First-principles data

When tetragonal WFr2OCl5 (I4mm) (external pressure of 8 GPa) is calculated with PET-MAD-S 1.6 (machine-learned potential), the volume is 23.5 Å³ per atom.